Computed values

1. hydrolytic cleavage by H3O⁺(aq) of the Si–O bond in Si(OH)3-OH, 3 additional explicit water molecules, 1 M etchant, associative mechanism: PBE0-D3(BJ)/SMD//B3LYP-D4 (remark: this method missed its lab check; the change with temperature is unreliable; probably too high, as the hydronium must stay beside the bond) decadic logarithm of the Eyring–Polanyi rate per bond in s⁻¹ at 80 °C with etchant at 1 mol dm⁻³ 1.3, decadic logarithm of the Eyring–Polanyi rate per bond in s⁻¹ at 160 °C with etchant at 1 mol dm⁻³ 1.8